Crystal  System  Functional  Remark  Mean energy of the minority-spin Mo d level in the conduction band (above the valence band edge) [eV]  Bottom of the minority-spin Mo d level in the conduction band (above the valence band edge) [eV]  Top of the minority-spin Mo d level in the conduction band (above the valence band edge) [eV]  Filling of the minority-spin Mo d level in the conduction band [%]  Share on Mo of the minority-spin Mo d level in the conduction band [%]
heavily molybdenum-doped β-Ga2O3 (C2/m) with dopants occupying 8.33% of the gallium sites (3.2×10²¹ atoms/cm³)  periodic array of neutral dopants, site beside 6 O, at the undoped r2SCAN lattice, no spin-orbit coupling  DFT (r2SCAN)  not checked against measurements  5.57  5.14  5.99  0.0  74
heavily molybdenum-doped β-Ga2O3 (C2/m) with dopants occupying 4.17% of the gallium sites (1.6×10²¹ atoms/cm³)  periodic array of neutral dopants, site beside 6 O, at the undoped r2SCAN lattice, no spin-orbit coupling  TASK on r2SCAN geometries  not checked against measurements  6.47  6.18  6.79  0.0  71